Formula  Space group  Case  Method  Remark  Result
aluminum gallium nitride AlGaN2  P3m1, no. 156  neutral Al vacancy (site 2 of 2), 32-atom supercell  RPBE  -  net spin magnetization integrated over the cell 3 Bohr magnetons; maximum local spin moment 0.700 Bohr magnetons
In3GaP2As2  Amm2, no. 38  neutral As-on-In antisite (site 1 of 2), 32-atom supercell  r2SCAN  -  net spin magnetization integrated over the cell 0.001 Bohr magnetons; maximum local spin moment 0.000 Bohr magnetons
Ga2Al3As3Sb2  P1, no. 1  neutral Al-on-Sb antisite (next to 3 Al and 1 Ga), 30-atom supercell  RPBE  doubtful  net spin magnetization integrated over the cell 0.147 Bohr magnetons; maximum local spin moment 0.012 Bohr magnetons
Mg3FCl5  P3m1, no. 156  neutral F vacancy, 36-atom supercell  PBE+D3(BJ)  -  net spin magnetization integrated over the cell 1 Bohr magnetons; maximum local spin moment 0.031 Bohr magnetons
aluminum gallium nitride Al5GaN6  P31m, no. 157  Zn incorporated on the Al sublattice (site 2 of 2), with 20% zinc  LDA  doubtful  net spin magnetization integrated over the cell 0.137 Bohr magnetons; maximum local spin moment 0.024 Bohr magnetons
HgBrI  P-4m2, no. 115  Te incorporated on the Br sublattice, with 12.5% tellurium  PBE+D3(BJ)  -  net spin magnetization integrated over the cell 1 Bohr magnetons; maximum local spin moment 0.328 Bohr magnetons
potassium lithium telluride KLiTe  P4/nmm, no. 129  Co incorporated on the Li sublattice, 25% Co-doped, under +1.5% (001) epitaxial strain  LDA (VWN)  -  net spin magnetization integrated over the cell 2 Bohr magnetons; maximum local spin moment 1.702 Bohr magnetons
strontium gallium phosphide Sr3GaP3  Cmce, no. 64  neutral Sr vacancy (7-fold site), 28-atom supercell  r2SCAN  doubtful: the moment doesn't fit the electron count, so bands are partly filled on this k-mesh  net spin magnetization integrated over the cell 1.375 Bohr magnetons; maximum local spin moment 0.151 Bohr magnetons
W4S3Se3Te2  P3m1  Cl substituting for Te (site 1 of 2), 1 in 6  vdW-DF-cx  doubtful  net spin magnetization integrated over the cell 0.004 Bohr magnetons; maximum local spin moment 0.001 Bohr magnetons
KCl  Immm  neutral K vacancy, under -1% of biaxial strain in the (110) plane, 32-atom cell  PBEsol  -  net spin magnetization integrated over the cell 0.962 Bohr magnetons; maximum local spin moment 0.105 Bohr magnetons
Na3Cl2I  P-3m1, no. 164  Te incorporated on the I sublattice, substituted fraction x = 1/4  PBE  doubtful: the moment doesn't fit the electron count, so bands are partly filled on this k-mesh  net spin magnetization integrated over the cell 0.778 Bohr magnetons; maximum local spin moment 0.248 Bohr magnetons
K2CaC2O6  R-3m  neutral K vacancy, 33-atom cell  PBE  doubtful: the moment doesn't fit the electron count, so bands are partly filled on this k-mesh  net spin magnetization integrated over the cell 0.778 Bohr magnetons; maximum local spin moment 0.043 Bohr magnetons
cesium copper fluoride Cs2CuF6  Fm-3m, no. 225  O incorporated on the F sublattice, with 16.7% oxygen  r2SCAN  -  net spin magnetization integrated over the cell 0.788 Bohr magnetons; maximum local spin moment 0.448 Bohr magnetons
hexagonal WSi2  P6222  Mn substituting for W, 1 in 9  r2SCAN  doubtful: the moment doesn't fit the electron count, so bands are partly filled on this k-mesh  net spin magnetization integrated over the cell 1.444 Bohr magnetons; maximum local spin moment 1.924 Bohr magnetons
gallium aluminum oxide GaAl3O6  Pm, no. 6  neutral native Ga interstitial, 30-atom supercell  PBEsol  doubtful: the moment doesn't fit the electron count, so bands are partly filled on this k-mesh  net spin magnetization integrated over the cell 0.864 Bohr magnetons; maximum local spin moment 0.202 Bohr magnetons
Ge2AsP  -  Si substituting for As (site 3 of 3) in a sheet, 11.1% Si  PBE+D3(BJ)  -  net spin magnetization integrated over the cell 1 Bohr magnetons; maximum local spin moment 0.527 Bohr magnetons
1T-SnSSe  -  Sb incorporated on the Se sublattice, +0.75% biaxial strain in the (0001) plane, 1/9 doping  LDA  doubtful  net spin magnetization integrated over the cell 0.000 Bohr magnetons; maximum local spin moment 0.000 Bohr magnetons
SnGe3Si2N8  Pm, no. 6  neutral N vacancy (site 8 of 8), 28-atom supercell  LDA  doubtful  net spin magnetization integrated over the cell 0.248 Bohr magnetons; maximum local spin moment 0.072 Bohr magnetons
indium gallium nitride InGa5N6  Pm, no. 6  neutral Ga vacancy (site 2 of 5), 24-atom supercell  LDA  -  net spin magnetization integrated over the cell 2.996 Bohr magnetons; maximum local spin moment 0.262 Bohr magnetons
zirconium titanium oxide Zr3TiO8  Fmm2, no. 42  F incorporated on the O sublattice (3-fold site), substituted fraction x = 1/16  PBE  doubtful: it relaxed to a cell whose proportions differ from the given one's by over 8%  net spin magnetization integrated over the cell 1 Bohr magnetons; maximum local spin moment 0.432 Bohr magnetons
r-boron nitride  -  neutral N vacancy, 32-atom supercell  HSE06  doubtful  net spin magnetization integrated over the cell 0.997 Bohr magnetons
BiSbTe3  -  Si incorporated on the Sb sublattice in a sheet, doped with 14.3% silicon, biaxially strained in-plane by +0.8%  WC  doubtful  net spin magnetization integrated over the cell 0.490 Bohr magnetons; maximum local spin moment 0.078 Bohr magnetons
sodium bismuth oxide Na3BiO4  P2/c, no. 13  neutral Bi vacancy, 32-atom supercell  r2SCAN  -  net spin magnetization integrated over the cell 4.999 Bohr magnetons
Cu6Hg3As4S12  R3  neutral As vacancy (site 2 of 2), 25-atom cell  LDA  doubtful  net spin magnetization integrated over the cell 0.000 Bohr magnetons; maximum local spin moment 0.000 Bohr magnetons